Computed values

* amorphous In-Zn oxide (In:Zn = 1:2), O atom (bonded to 1 In and 3 Zn; 3.46 Å from the defect) at interstitial H (charge +1; as a hydroxyl; nearest metals Zn at 2.4 Å, Zn at 2.5 Å, In at 2.7 Å, In at 2.7 Å and Zn at 3.0 Å): HSE06 on r²SCAN geometries (remark: such values missed their lab check; a learned potential made the glass) quadrupole coupling C_Q of ¹⁷O -1.89 MHz